{"compound": "Ga2 Mg1 N4 Si1", "space_group": "Pmn21", "method": "HSE06 hybrid DFT", "net magnetic moment μ [μ_B/atom]": 0.00}
{"compound": "Cs1 Pb1 Tl1", "space_group": "Imma", "method": "r2SCAN meta-GGA", "net magnetic moment μ [μ_B/atom]": 0.00}
{"compound": "Zn3BeTe4", "space_group": "P-43m", "method": "r2SCAN0", "net magnetic moment μ [μ_B/atom]": 0.00}
{"compound": "HgBe2Se3", "space_group": "Cc", "method": "HSE06 hybrid DFT", "net magnetic moment μ [μ_B/atom]": 0.00}